First-principles data

## monoclinic PuK<sub>3</sub>Br<sub>7</sub> (space group Cm, #8)
HSE results
theoretical band gap: 1.11 eV

## monoclinic Ti<sub>2</sub>CoO<sub>5</sub> (space group C2/c, #15)
HSE results
theoretical band gap: 3.11 eV

## monoclinic Zn<sub>2</sub>AgNaBr<sub>6</sub> (space group C2/c, #15)
HSE results
theoretical band gap: 3.49 eV

## cubic Al<sub>10</sub>V (space group Fd-3m, #227)
r²SCAN results
theoretical band gap: 0.00 eV
experiment: band gap 0 eV (a metal, no gap)

## tetragonal ordered Ba<sub>0.5</sub>Ca<sub>0.5</sub>ScF<sub>5</sub> (space group I4/mmm, #139)
HSE results
theoretical band gap: 8.56 eV

## BaAc2BeS5 (space group I4/mcm)
HSE results
theoretical band gap: 3.15 eV

## trigonal NpCaKBr<sub>6</sub> (space group P-31c, #163)
HSE results
theoretical band gap: 3.85 eV

## BaMg2MnSe4 (space group Cmcm)
r2SCAN+rVV10 results
theoretical band gap: 1.91 eV